MnSe6Zr3 in R-3, No. 148 was studied in DFT (r2SCAN), where its maximum local spin magnetic moment μ_spin within a sphere equals 4.17 μB. Within DFT (r2SCAN), LaCuSi in I41md is found to have an electric field gradient Vzz at La of -6.94 ×10²¹ V/m², a ηQ(La) of 0.49, a magnitude of the La quadrupole coupling constant of 34.6 MHz, a highest zero-field quadrupole resonance frequency of the La nuclei of 7.22 MHz, an electric field gradient Vzz at Cu of 9.44 ×10²¹ V/m² and a ηQ(Cu) of 0.03. NbO9Sr3Ti2 in P-3m1, No. 164 was studied in r²SCAN+U, where its volume-normalised absorption cross-section of a small spherical particle in water over 400–700 nm equals 0.48 μm²/μm³ and its volume-normalised absorption cross-section of a small spherical particle in water over 700–1350 nm equals 23 μm²/μm³. Within DFT (r2SCAN), InIrLa4 in C2/c, No. 15 is found to have a total spin magnetic moment with spin-orbit coupling of 0.59 μB per formula unit. SmPt4In in F-43m was studied in DFT (r2SCAN), where its Sm 5d partial density of states at the Fermi level per eV per Sm atom equals 0.34, its Pt 5d partial density of states at the Fermi level per eV per Pt atom equals 0.44, its In 5s partial density of states at the Fermi level per eV per In atom equals 0.049 and its In 5p partial density of states at the Fermi level per eV per In atom equals 0.61. Ca4GeSb in P4/mmm, No. 123 was studied in DFT (r2SCAN), where its calculated electronic band gap Eg with SOC included equals 0.00 eV. Within r²SCAN+rVV10, BiCa4NSe in Cmcm, No. 63 is found to have a c-axis electron effective mass of 0.27 mₑ, an electron effective mass along a of 0.30 mₑ and an effective electron mass in the b direction of 1.1 mₑ. Be2F5Rb in C2, No. 5 was studied in DFT (r2SCAN), where its single-crystal elastic constant C44 equals 16.7 GPa, its single-crystal elastic constant C55 equals 20.7 GPa, its single-crystal elastic constant C66 equals 20.3 GPa, its single-crystal elastic constant C15 equals 5.8 GPa, its single-crystal elastic constant C25 equals -15.1 GPa and its single-crystal elastic constant C35 equals -0.9 GPa. SrIrVO6 in C2 was studied in DFT (r2SCAN), where its occupation n_5d per Ir atom equals 6.3, its mean energy of the filled iridium 5d states measured from the valence band edge equals -4.31 eV, its occupation n_3d per V atom equals 2.9, its mean energy of the filled vanadium 3d states measured from the valence band edge equals -4.40 eV, its occupation n_2p per O atom equals 4.9 and its mean energy of the filled oxygen 2p states measured from the valence band edge equals -3.68 eV. Within r²SCAN+rVV10, Ba3ClInSe4 in I4/mcm, No. 140 is found to have a hole effective mass mh* in the (001) plane of 2.1 mₑ and an effective hole mass along the crystallographic c axis of 0.73 mₑ. Pd14ZnBi in P4/mmm was studied in DFT (r2SCAN), where its N(EF) with SOC equals 1.04 per eV per atom. Within DFT (r2SCAN), Al6Co5Ni in Cmmm, No. 65 is found to have a single-crystal elastic constant C44 of 151 GPa, a single-crystal elastic constant C55 of 150 GPa and a single-crystal elastic constant C66 of 74.0 GPa. AgC12N2H8Cl in C2, No. 5 was studied in r²SCAN+rVV10, where its electric field gradient Vzz at Ag equals 15.4 ×10²¹ V/m², its ηQ(Ag) equals 0.03, its electric field gradient Vzz at N equals -8.27 ×10²¹ V/m², its ηQ(N) equals 0.22, its magnitude of the N quadrupole coupling constant equals 4.09 MHz and its highest zero-field quadrupole resonance frequency of the N nuclei equals 3.29 MHz. Within DFT (r2SCAN), Au2Ga2Mg in P6_3/mmc, No. 194 is found to have a maximum ρλ over the transport axes of 10.7 ×10⁻¹⁶ Ω m². Au6InLa in Pmm2, No. 25 was studied in hybrid DFT (HSE06), where its calculated energy band gap equals 0.00 eV. Within DFT (r2SCAN), Bi6O16TiV2 in C2, No. 5 is found to have a dNN(V–O) of 1.67 Å, a dNN(Ti–O) of 1.89 Å and a dNN(Bi–O) of 2.17 Å.